First-principles data

Compound; Space group; System; Functional; Remark; Result
orthorhombic SrAuIn; Pnma; r2SCAN-optimized geometry with lattice parameters b < a < c; PBEsol + Boltzmann transport with a constant mean free path; not checked against measurements; "relative resistivity change in a transverse magnetic field (orbital effect, averaged over three axes, B times mean free path of 100 T nm) 3.0 %; relative resistivity change in a transverse magnetic field (orbital effect, averaged over three axes, B times mean free path of 1000 T nm) 69 %; orbital magnetoresistance with field parallel to current (average of three axes, B times mean free path = 100 T nm) 1.4 %; orbital magnetoresistance with field parallel to current (average of three axes, B times mean free path = 1000 T nm) 23 %"
intermediate 1 for HF-assisted Si-N hydrolysis of Si(NHSiH3)2F-NHSiH3 (Si3N4 cluster model) in water; -; "3 further explicit waters, etchant at 1 mol/L, associative path; at this point: adduct"; B3LYP-D4/C-PCM; -; "interatomic distance r(Si-N) for the bond to the departing group 1.797 Å; d(Si–O) of the new bond 1.911 Å; angle θ between the newly formed bond and the bond to the leaving group (LG) 90 degrees"
Si–H scission in Si native oxide by H3PO4(aq) (cluster model: Si(OSiH3)3-H); -; extra explicit waters: 3, etchant: 1 M, mechanism: associative; r²SCAN-D4/SMD//B3LYP-D4; this method missed its lab check; "ΔG‡(25 °C, largest rise from reactants or any earlier minimum) 87.0 kJ/mol; log10 of the Eyring rate constant per bond (s⁻¹) at 25 °C and 1 M etchant -2.4"
hexagonal InNbS2; P-6m2; structure optimized with r2SCAN; HSE06 + Boltzmann transport with a constant mean free path; not checked against measurements; "relative resistivity change in a transverse magnetic field (orbital effect, averaged over three axes, B times mean free path of 100 T nm) 1.4 %; relative resistivity change in a transverse magnetic field (orbital effect, averaged over three axes, B times mean free path of 1000 T nm) 39 %; orbital magnetoresistance with field parallel to current (average of three axes, B times mean free path = 100 T nm) 0.41 %; orbital magnetoresistance with field parallel to current (average of three axes, B times mean free path = 1000 T nm) 8.0 %"
tetragonal Ir3Si; I4/mcm; structure optimized with r2SCAN; r²SCAN + SOC + Boltzmann transport with a constant relaxation time; "the same calculation in r2SCAN missed its lab check on Hall coefficients for a constant mean free path; the mean Hall coefficient's sign depends on the scattering that is assumed"; "ordinary Hall effect (OHE) coefficient in a weak a-axis magnetic field at 295 K (negative for electrons) -0.458 ×10⁻¹⁰ m³/C; R_H (ordinary, B → 0, B ∥ c, T = 295 K, negative if electron-like) -0.212 ×10⁻¹⁰ m³/C; ordinary R_H at 295 K (low-field limit, directional average, negative if electron-like) -0.376 ×10⁻¹⁰ m³/C"
Hf0.5Zr0.5O2 in the polar orthorhombic Pca2_1 structure with Al replacing 6.25% and Ge replacing 3.12% of the cations, charge-balanced by vacancies on 1.56% of the O sites; -; stress-free, one SQS (Zr15Hf14Al2GeO63), homogeneous switching, polar layers become spacers and spacers become polar; HSE06 on r²SCAN+rVV10 geometries; -; calculated bandgap energy (at the transition state) 5.2 eV
L12 PdCu3; Pm-3m; -; RPBE; not checked against measurements; "Fermi surface area (both spin channels included) 35.8 Å⁻²; average carrier speed at the Fermi level 7.83 ×10⁵ m/s; g(E_F), electronic density of states per atom at the Fermi level 0.442 states/(eV atom)"
pristine GaAs (110) facet; -; S atom (bonded to H and C, and to Ga of the surface) of intact adsorbed EtSH, adsorbate coverage of 0.74 per nm²; HSE06 ΔSCF on r²SCAN+rVV10 geometries; not checked against measurements; ΔBE(S 2p3/2) vs. S bonded to H and C in EtSH(g) -0.59 eV
α-CaF2; -; fluorine self-interstitial (F_i), charge -1, atom: F with 8 F at 2.50 to 2.51 Å and 6 Ca at 2.59 Å, part of the defect; r²SCAN; -; "ground-state Bader charge of F -0.84 e; shift in the QTAIM atomic charge of F from its value in the defect-free crystal 0.01 e"
CH3NC(CH3)NCH2(ads) on NiSi(111) with Ni/Si termination; -; -; RPBE//rev-vdW-DF2; the same calculation in rev-vdW-DF2 missed its lab check on binding energies; "adsorption free energy in the harmonic approximation at 200 °C and 10 Pa -0.27 eV; adsorption free energy in the harmonic approximation at 300 °C and 10 Pa 0.05 eV; adsorption free energy in the harmonic approximation at 400 °C and 10 Pa 0.37 eV"
reaction Ru(Cp)* → Ru* + (Cp)* on Ru/Si-terminated CsCl-type RuSi(110); -; -; harmonic transition-state theory on rev-vdW-DF2; this method missed its lab check on barriers; "log10(k_f/s⁻¹) at 200 °C -7.3; log10(k_f/s⁻¹) at 300 °C -3.8; log10(k_f/s⁻¹) at 400 °C -1.4; log10 of the backward rate constant in site⁻¹ s⁻¹ at 300 °C and unit coverages 11.1"
S on O's site near the interface of amorphous Al2O3 on monolayer MoS2; -; 1.0 Å into the amorphous Al2O3 from interface 1, at a site bonded to 3 Al, Fermi level at the VBM of monolayer MoS2, against orthorhombic S8 and O2 molecules; HISS; "one site in one model; not checked against measurements"; E^f (q = 0) 3.14 eV
amorphous SiO2 with a methylated surface, used as a model of SiOCH, having 2.8 Si-CH3 and 1.4 OH per square nanometer; -; reaction RuCpEt(CO)2 → Ru(C5H5)Et(CO)* + CO (RuCpEt(CO)2 = dicarbonyl(cyclopentadienyl)(ethyl)ruthenium), 1.45 nm² surface unit cell; ωB97M-V//r²SCAN+rVV10; "not checked against measurements; one patch of a glass that a learned potential made; the slab may have a lower form"; "reaction energy with the products still adsorbed, referenced to the separated reactants 1.01 eV; energy of the separated products relative to the separated reactants 1.07 eV; product desorption energy 0.06 eV"
[Cu(CH2N5)(OH)(H2O)3] (solvent: water); -; "square pyramidal, doublet, ligand bound by 1 ring N; ligand, in any protonation state: 5-aminotetrazolate"; B3LYP-D4/C-PCM with 12 explicit outer waters; -; "average distance between Cu and the coordinating ring N of the ligand 2.019 Å; average copper–hydroxide bond distance 1.938 Å; Cu–water bond distance (avg.) 2.150 Å; total number of HBs donated to the outer solvating waters 6; number of hydrogen bonds donated to the solute by outer-shell water molecules 7"
amorphous In-Ga-Zn oxide (In:Ga:Zn = 1:3:6); -; "Ga atom (bonded to 4 O; 2.73 Å from the defect) at an O vacancy (charge +2; the missing O was bonded to 2 Ga and 1 Zn; nearest metals Ga at 1.8 Å, Zn at 2.0 Å, Ga at 2.7 Å, Zn at 3.0 Å and Zn at 3.5 Å)"; r²SCAN; "not checked against measurements; a learned potential made the glass; includes a lasting rearrangement of the glass; without the cell's charged background, about 0.2 eV higher per unit of positive charge; with the core hole its sign may differ"; "Ga 1s binding energy shift without final-state effects, relative to the Ga average in the defect-free film 0.00 eV; change in the atom's initial-state Ga 1s binding energy on introducing the defect 0.05 eV"
bare W(110); -; C atom (bonded to H and 2 C, and to 3 W of the surface) of intact adsorbed Ru(EtCp)2, coverage 0.88 per nm²; r²SCAN ΔSCF on r²SCAN+rVV10 geometries; "not checked against measurements; partly dissociated, with a bond stretched by over 18%"; "ΔE_B(C 1s) after adding the work function Φ of the adsorbate-free surface, relative to C bound to H, 2 C and Ru in gaseous (EtCp)2Ru (1.43, 1.43 and 2.18 Å from its non-H neighbors) -0.28 eV; initial-state part of the C 1s shift (relative to C bonded to H, 2 C and Ru in gaseous Ru(EtCp)2, 1.43, 1.43 and 2.18 Å from its heavy neighbours, after adding the adsorbate-free surface's work function) 2.22 eV; final-state (screening) part of the C 1s shift (relative to C bonded to H, 2 C and Ru in gaseous Ru(EtCp)2, 1.43, 1.43 and 2.18 Å from its heavy neighbours, after adding the adsorbate-free surface's work function) -2.50 eV"